First-principles data

Li4CoSnO6 (C2) by r²SCAN+U => maximum local magnetic moment 1.06 μB, saturation magnetic polarisation J_s 0.00 T, energy of the lowest non-ferromagnetic order relative to the ferromagnetic state -1 meV per magnetic atom
PrNiO3 (Pnma, No. 62) by r²SCAN+U (remark: 4f moments left out) => maximum local magnetic moment 1.42 μB, saturation magnetic polarisation J_s 0.21 T, abs((N_↑ − N_↓)/(N_↑ + N_↓)) at E_F 100 %, energy of the lowest non-ferromagnetic order relative to the ferromagnetic state 39 meV per magnetic atom
Ra2MnCl6 (P-3, No. 147) by r²SCAN+U => maximum local magnetic moment 4.51 μB, saturation magnetic polarisation J_s 0.00 T, energy of the lowest non-ferromagnetic order relative to the ferromagnetic state -0.7 meV per magnetic atom
CaCu5-type GdFe5 by DFT-r2SCAN => maximum local magnetic moment 7.41 μB, saturation magnetic polarisation J_s 0.65 T, abs((N_↑ − N_↓)/(N_↑ + N_↓)) at E_F 62 %, energy of the lowest non-ferromagnetic order relative to the ferromagnetic state -92.2 meV per magnetic atom; vs experiment: saturation magnetisation = 0.45 T (hexagonal, 293 K)
LuMnAsSe (Pmmn, No. 59) by DFT-r2SCAN => maximum local magnetic moment 3.84 μB, saturation magnetic polarisation J_s 0.00 T, energy of the lowest non-ferromagnetic order relative to the ferromagnetic state -495 meV per magnetic atom
Cm2Mn2Ga (Immm, No. 71) by DFT-r2SCAN => maximum local magnetic moment 7.06 μB, saturation magnetic polarisation J_s 0.00 T, abs((N_↑ − N_↓)/(N_↑ + N_↓)) at E_F 0.0 %, energy of the lowest non-ferromagnetic order relative to the ferromagnetic state -220 meV per magnetic atom
LaHf4Zn8 (I4/mmm) by DFT-r2SCAN (remark: the magnetic order is undecided) => maximum local magnetic moment 0.24 μB, saturation magnetic polarisation J_s 0.10 T, abs((N_↑ − N_↓)/(N_↑ + N_↓)) at E_F 15 %, energy of the lowest non-ferromagnetic order relative to the ferromagnetic state 5 meV per magnetic atom
CoRh2Se4 (Cm) by r²SCAN+rVV10 => maximum local magnetic moment 2.09 μB, saturation magnetic polarisation J_s 0.00 T, abs((N_↑ − N_↓)/(N_↑ + N_↓)) at E_F 0.0 %, energy of the lowest non-ferromagnetic order relative to the ferromagnetic state -102 meV per magnetic atom
VBr2 (P312) by r²SCAN+U => maximum local magnetic moment 2.62 μB, saturation magnetic polarisation J_s 0.15 T, energy of the lowest non-ferromagnetic order relative to the ferromagnetic state -72 meV per magnetic atom
LiCeMgHg (F-43m, No. 216) by DFT-r2SCAN => maximum local magnetic moment 1.07 μB, saturation magnetic polarisation J_s 0.00 T, abs((N_↑ − N_↓)/(N_↑ + N_↓)) at E_F 0.0 %, energy of the lowest non-ferromagnetic order relative to the ferromagnetic state -51.5 meV per magnetic atom
cubic Laves phase CeAl2 by DFT-r2SCAN => maximum local magnetic moment 0.95 μB; vs experiment: ordered moment = 0.8 μB (for Ce, approximate amplitude of sinusoidally modulated moment (spin density wave))
Cu3O2 (I-42d) by DFT-r2SCAN => maximum local magnetic moment 0.42 μB, saturation magnetic polarisation J_s 0.00 T, energy of the lowest non-ferromagnetic order relative to the ferromagnetic state -36 meV per magnetic atom